Simulation summary

Within r2SCAN, an H atom (neighbours Ga at 1.61 Å (which has 4 O), Ga at 1.79 Å (4 O); nearest O at 2.26 and 2.41 Å) at interstitial H (charge -1; as H on metal; nearest metals Ga at 1.6 Å, Ga at 1.8 Å, Ga at 2.6 Å, Zn at 2.7 Å and Zn at 3.4 Å) in low-density a-InGaZnO4 model with ρ = 5.24 g·cm⁻³ (remark: such values missed their lab check, which had only other elements; a learned potential made the glass; usually not the lowest form at this charge) is found to have a ²H C_Q of 0.061 MHz and an electric field gradient asymmetry parameter of 0.63.